Calculated properties

reaction SiH3N(CH3)2* → N(CH3)2* + SiH3* on Si-terminated IrSi(011) (axes b < a < c) precovered with 3.8 N(CH3)2 per nm², cell cross-section 1.57 nm^2 / harmonic transition-state theory on RPBE//rev-vdW-DF2 (remark: the layer rearranges into a higher form than its reference, and a lower one may exist; it may split as it lands; only an estimate, as no saddle converged; may be too fast, as any rise to the separated fragments isn't counted; the reactant is unbound in this method, so this means little) / log10 of the forward rate constant in s⁻¹ (200 °C) 10.5 / log10 of the forward rate constant in s⁻¹ (300 °C) 10.9 / log10 of the forward rate constant in s⁻¹ (400 °C) 11.1
cleavage of the Ge–Si bond by aqueous HF2⁻ in the Ge(SiH3)(OH)2-SiH3 cluster model of SiGe, plus 6 explicit H2O, etchant conc. 1 M, proceeding associatively / ωB97M-V/C-PCM//B3LYP-D4 (remark: this method missed its lab check) / Gibbs energy of the reactant complex relative to the separated reactants (25 °C) 9.8 kJ/mol / Gibbs energy of the first intermediate relative to the separated reactants (adduct, 25 °C) 38.8 kJ/mol / Gibbs energy of the second transition state relative to the separated reactants (Ge-Si breaks, 25 °C) 135.8 kJ/mol / Gibbs energy of the second intermediate relative to the separated reactants (with the bond broken and a new group on the center, 25 °C) 135.4 kJ/mol / Gibbs energy of the third transition state relative to the separated reactants (2 H transfers, 25 °C) 134.7 kJ/mol / Gibbs energy of the product complex relative to the separated reactants (25 °C) -6.7 kJ/mol
the reaction Hf(NH2)Cp2* → HfCp2(NH)* + H* on Hf/N-terminated HfN(100) / harmonic transition-state theory on rev-vdW-DF2 (remark: this method missed its lab check on barriers) / log10 of the forward rate constant in s⁻¹ (200 °C) 3.0 / log10 of the forward rate constant in s⁻¹ (300 °C) 4.8 / log10 of the forward rate constant in s⁻¹ (400 °C) 6.0
Hf atom dissolved interstitially in amorphous Ti38B25N37, starting positions at the largest voids, after relaxation, mean over sites / DFT-r2SCAN (remark: a learned potential made the glass) / Bader charge of Hf (at the easiest hop's saddle) 2.00 e / Bader volume of Hf (at the easiest hop's saddle) 12.7 Å³ / magnetic moment of Hf (at the easiest hop's saddle) 0 μB / distance from Hf to its nearest atom (at the easiest hop's saddle) 2.09 Å
porous organosilicate glass (SiCOH) with two methyl groups to three Si (modelled as Si27C18O45H54), reaction Si-O + H2S → Si-SH + H-O of one molecule with one Si-O bond, at one 1.63 Å bond picked as typical, with the attacked Si bonded to 3 O and 1 C, and the leaving O to 2 Si at an angle of 143° to the bond / r2SCAN+rVV10 (remark: not checked against measurements; the glass is a bond-switching model) / energy of the molecule beside the bond before it reacts (relative to the free gas and the empty glass) -0.35 eV
hydrolytic Si–O bond scission of Si(OH)2–O in cyclic Si(OH)2O(SiH2O)3 (cluster model for SiO2), aided by NH3, in water, plus 3 explicit H2O, etchant conc. 1 M, proceeding associatively / ωB97M-V/SMD//B3LYP-D4 (remark: this method missed its lab check) / Gibbs energy of the reactant complex relative to the separated reactants (25 °C) 14.1 kJ/mol / Gibbs energy of the first transition state relative to the separated reactants (Si-O forms and H transfer, 25 °C) 51.2 kJ/mol / Gibbs energy of the intermediate relative to the separated reactants (adduct, 25 °C) 39.4 kJ/mol / Gibbs energy of the second transition state relative to the separated reactants (Si-O breaks, 25 °C) 62.6 kJ/mol / Gibbs energy of the product complex relative to the separated reactants (25 °C) 14.8 kJ/mol
reaction MoH2Cp2* → MoHCp2* + H* on Mo(321) precovered with 10.8 O per nm², cell cross-section 1.67 nm^2 / harmonic transition-state theory on RPBE//rev-vdW-DF2 (remark: no saddle, as the path falls straight to the products; may be too fast, as any rise to the separated fragments isn't counted) / log10 of the reaction probability per collision from the gas (300 °C, if the layer doesn't block it) -15.5
monoclinic HfO2 [P21/c], Y on Hf's site next to Zr on Hf's site, charge +1, spin 1, about C1 symmetry, nucleus: O with 3 Hf at 2.06 to 2.16 Å, 2.6 Å from the atom with the most spin / DFT-HSE06 / isotropic ¹⁷O hyperfine coupling a -8.06 MHz / axial ¹⁷O hyperfine coupling b (A∥ = a + 2b) -7.78 MHz / quadrupole coupling eQVzz/h of ¹⁷O -1.32 MHz / field-gradient asymmetry η 0.75 / net spin on the atom (in its Voronoi cell) 0.090 electrons / net s spin on the atom (in its PAW sphere) 0.003 electrons
Zr(CH3O)(MeCp)2 adsorbed on Si-terminated ZrSi2(021) (axes c < a < b) / optB88-vdW//rev-vdW-DF2 (remark: the same calculation in rev-vdW-DF2 missed its lab check) / formation energy (against Zr(s), CH4(g), H2O(g) and H2(g)) 8.66 eV
β-gallium oxide, Ca–Hf defect pair (Ca(Ga)–Hf(Ga)), charge +1, spin 1/2, on the Ga site with 6 O at a mean 2.00 Å and the Ga site with 6 O at a mean 2.00 Å, about C1 symmetry, nucleus: Ga with 4 O at 1.80 to 1.91 Å, 1.91 Å from the atom with the most spin / DD-PBE0 on HSE06 geometries / quadrupole coupling eQVzz/h of ⁶⁹Ga 37.5 MHz / net spin on the atom (in its Voronoi cell) -0.005 electrons
a Si vacancy near the interface of Si2N2O on Si(001), 3.5 Å into the Si from interface 1, at a site bonded to 4 Si / DFT-HSE06 (remark: one site in one model; this method missed its lab check) / isotropic Si-29 hyperfine coupling of the atom with the most spin (charge state -3) -492.5 MHz
bare siloxane-terminated α-quartz SiO2(0001), reaction SiH2(NEt2)2 → SiH2(NEt2)* + NEt2* (dissociative adsorption), slab area 1.44 nm² per cell / HSE06-D3(BJ)//r2SCAN+rVV10 (remark: one edge is a state of the slab's back; the saddle may be that of another motion) / calculated gap of the thin slab with its surface states (at the transition state) 4.58 eV
polar orthorhombic (Pca21) ZrO2 with Y on 12.5% of the cation sites and compensating vacancies on 3.12% of the O sites, Zr28Y4O62 SQS (one configuration), (001) film strained biaxially by +2%, collective polarization reversal, o-t-o path / HSE06 on r2SCAN+rVV10 geometries (remark: not checked against measurements; a more distorted form of the stress-free polar phase is lower; the tetragonal structure is distorted; the reversed state isn't stable) / barrier to reach the tetragonal phase 3.0 meV per formula unit
CHC(C)CHCHC* on Al-terminated Ni2Al3(10-11) / r2SCAN+rVV10//rev-vdW-DF2 (remark: the same calculation in rev-vdW-DF2 missed its lab check) / formation energy (against CH4(g) and H2(g)) 7.90 eV
gas-phase dissociative electron attachment e⁻ + Zr(OMe)4(NHMe2) → Zr(OMe)3(NHMe2)⁻ + OCH3 / PBE0-D3(BJ)//ωB97X-D3(BJ) (remark: not checked against measurements) / thermochemical threshold energy at 0 K 4.74 eV
adsorbate-free Ge(100) with buckled Ge-Ge dimers in a p(2×2) arrangement, surface Ge atom (bonded to 3 Ge, and to Cl of the adsorbate; 0.6 Å below the adsorbate-free surface's top heavy atom) beside intact adsorbed BCl3, adsorbed at a surface density of 0.78 × 10¹⁴ per cm² / r2SCAN+rVV10 (remark: partly dissociated, with a bond stretched by over 18%; at best metastable, as a reacted form is lower) / shortest bond length Ge-Ge 2.44 Å / longest bond length Ge-Ge 2.58 Å / bond length Ge-Cl (to the adsorbate) 2.43 Å
hexagonal lanthanum oxide [P-3m1], Hf–vacancy defect pair (Hf(La)–V(La)), charge -3, spin 1/2, about C1 symmetry, nucleus: Hf with 5 O at 1.99 to 2.13 Å, part of the defect, 4.05 Å from the atom with the most spin / PBEsol on HSE06 geometries (remark: not fully relaxed; probably depends on the cell's size) / net spin on the atom (in its Voronoi cell) 0.014 electrons
Al on Ga's site with added H near the interface of amorphous Al2O3 on β-Ga2O3(-201), 2.3 Å into β-Ga2O3 from interface 1 / DFT-r2SCAN (remark: one site in one model; its depth differs with its charge; not checked against measurements) / passivation reaction energy (negative if exothermic) exchanging atoms with H2 molecules (Fermi level at mid-gap of β-Ga2O3) -0.65 eV
theta-alumina, N–H defect pair (N(O)–H(i)), ground-state configuration in each charge state / DFT-HSE06 (remark: the pair may not be bound; its two charges lie on unlike sites or axes; not checked against measurements) / transition level above valence band (+2/0) 0.77 eV / pressure coefficient of the transition level's height above the valence band (+2/0) -9 meV/GPa / pressure coefficient of the transition level's depth below the conduction band (+2/0) 55 meV/GPa
amorphous In-Ga-Zn oxide (In:Ga:Zn = 2:1:3), In atom (bonded to 6 O; 3.98 Å from the defect) at an O vacancy holding one H (charge -1; as H on metal; the missing O was bonded to 2 In and 1 Ga; nearest metals In at 1.9 Å, Ga at 1.9 Å, In at 2.4 Å, Zn at 2.6 Å and Zn at 3.3 Å) / DFT-r2SCAN (remark: such values missed their lab check, which had only other elements; a learned potential made the glass; it may ionize in a larger cell; metals trap two of the electrons, and in HSE06 such forms are almost never as stable as charge +1; the sign means little, as η is near 1) / quadrupole coupling C_Q of ¹¹⁵In -326 MHz / field-gradient asymmetry η 0.98
zinc-blende cadmium telluride [F-43m], Ge-on-Cd substitution (Ge(Cd)), charge 0, atom: Cd with 4 Te at 2.84 Å, 4.7 Å from the defect / DFT-r2SCAN / Bader charge of Cd (ground state) 0.60 e / change in the Bader charge of Cd (from the perfect crystal) 0.00 e
amorphous phase of Y2Si2O7, one H2O molecule, at one cell's bottleneck, in a ring of 3 Y, 3 Si and 6 O atoms, centred 1.95 Å from the nearest atom of the undisturbed glass, closest contact H to O 1.47 Å / PBE0-D3(BJ) on r2SCAN+rVV10 geometries (remark: not checked against measurements; a learned potential made the glass; for the intact gas, which may also react with the glass; a lower path may be missing) / barrier to permeation (highest point of the easiest path through the glass, relative to the free gas) 0.89 eV / barrier to diffusion (highest point of the easiest path through the glass, relative to the lowest site) 2.30 eV
decomposition of SiH2Cl2* to SiHCl2* + H* over silicon-terminated Mo3Si(110) with preadsorbed iodine (5.9 atoms/nm²), cell cross-section 1.35 nm^2 / RPBE//rev-vdW-DF2 (remark: any barrier to entering the layer is left out) / energy of the transition state relative to the gas-phase reactant 2.16 eV
amorphous SiO2 film on amorphous InGaZnO4, O vacancy with added N (charge -1; at the interface; nearest its centre are N at 0.0 Å, Si at 1.7 Å and Ga at 1.9 Å) in a stack / PBEsol on HSE06 geometries (remark: atoms' shifts narrowly missed their lab check; one small model of the interface; includes a wider rearrangement of the stack) / initial-state O 1s binding-energy shift caused by the defect (one atom 2.8 Å from the defect's centre, the highest in value of 3 sorts there) 0.12 eV / initial-state O 1s binding-energy shift caused by the defect (one atom 3.0 Å from the defect's centre, the lower in value of 2 sorts there) -0.20 eV / initial-state O 1s binding-energy shift caused by the defect (one atom 3.0 Å from the defect's centre, the higher in value of 2 sorts there) 0.00 eV / initial-state O 1s binding-energy shift caused by the defect (one atom 3.2 Å from the defect's centre) -0.04 eV / initial-state O 1s binding-energy shift caused by the defect (one atom 3.3 Å from the defect's centre) -0.53 eV / initial-state O 1s binding-energy shift caused by the defect (one atom 3.4 Å from the defect's centre) -0.57 eV
amorphous In-Ga mixed oxide with a molar In-to-Ga ratio of 1:5, O atom (neighbours Ga at 1.84 Å (which has 4 O), Ga at 1.85 Å (4 O), Ga at 1.97 Å (5 O)), undefected host, quenched structure no. 1, broadening width 1 eV, energies corrected to reproduce the experimental peak in ZnO / LAK with a full core hole on r2SCAN geometries (remark: such values missed their lab check; a learned potential made the glass) / onset of the O K-edge absorption (where the cross-section reaches 0.25 Mb) 532.85 eV / centroid of the O K-edge absorption (over 528 to 548 eV) 538.95 eV / peak energy of the O K-edge absorption (1st of 2 peaks) 535.1 eV / peak energy of the O K-edge absorption (2nd of 2 peaks) 540.1 eV
clean (100) surface of silicon with buckled dimers in a p(2×2) arrangement, one impact of a neutral 25 eV Xe atom, normal incidence, aimed 0.1 Å from the topmost Si atom, impact parameters 0.10 Å to top-layer Si and 1.82 Å to Si lying 1.4 Å below the top, slab temperature 0 K, at maximum force on the projectile / r2SCAN molecular dynamics (remark: the slab is thin for this impact; one trajectory, not a mean) / depth of the projectile (below the host's highest atom, negative above it) -1.48 Å
amorphous In-Ga-Zn oxide (In:Ga:Zn = 5:1:6), O atom (bonded to 1 In and 3 Zn; 2.59 Å from the defect) at an O vacancy holding one H (charge -1; as H on metal; the missing O was bonded to 1 In, 1 Ga and 2 Zn; nearest metals Ga at 1.5 Å, Zn at 1.9 Å, In at 2.0 Å, Zn at 2.7 Å and Zn at 2.8 Å) / HSE06 on r2SCAN geometries (remark: such values missed their lab check; a learned potential made the glass; it may ionize in a larger cell; metals trap two of the electrons, and in HSE06 such forms are almost never as stable as charge +1) / quadrupole coupling C_Q of ¹⁷O 3.54 MHz
amorphous indium gallium zinc oxide with an atomic ratio of In:Ga:Zn = 4:1:1, O atom (bonded to 2 In and 1 Ga; 3.13 Å from the defect) at an O vacancy holding one H (charge -1; as H on metal; the missing O was bonded to 4 In; nearest metals In at 1.8 Å, In at 2.1 Å, In at 2.5 Å, In at 2.5 Å and Ga at 3.4 Å) / LAK on r2SCAN geometries (remark: such values missed their lab check; a learned potential made the glass; it may ionize in a larger cell; metals trap two of the electrons, and in HSE06 such forms are almost never as stable as charge +1) / quadrupole coupling C_Q of ¹⁷O 4.58 MHz
polar orthorhombic Hf0.5Zr0.5O2 (space group Pca2_1) with 6.25% of the cations replaced by Sr and 12.5% by Nb, no applied stress, Hf13Zr13Nb4Sr2O64 quasirandom supercell (one configuration), homogeneous reversal via polar-spacer layer interchange / DFT (LDA) (remark: not checked against measurements) / energy of the reversed state relative to the start, with the dopants left in place 6.1 meV per formula unit / spontaneous polarization (half the charge switched along c) 53.9 μC/cm²
Rh atom dissolved interstitially in amorphous ZrSiO4, charge: 0, configurational average over supercells / DFT-r2SCAN (remark: not checked against measurements; a learned potential made the glass) / barrier to migrate 10 Å from its lowest site 1.40 eV
an O vacancy near the interface of SiO2 on Si3N4 (model 2), 5.4 Å into the amorphous SiO2 from interface 1, at a site bonded to 2 Si / HISS (remark: one site in one model; shallow levels aren't counted; its rebonding leaves an atom further out short of a bond) / stable charge with the Fermi level at the VBM of amorphous Si3N4 2 e / stable charge with the Fermi level at the CBM of amorphous Si3N4 0.00 e
the product complex of the gas-phase abstraction Ga(C2H5)3 + NH2 → Ga(C2H4)(C2H5)2 + NH3, doublet / PBE0-D3(BJ)//ωB97X-D3(BJ) (remark: not checked against measurements) / enthalpy at 298 K relative to the separated reactants -130.4 kJ/mol